DFT results

- Li₂NaBrI₂ (I4/mmm), P = 4 GPa: DFT (PBEsol) static dielectric constant 8.6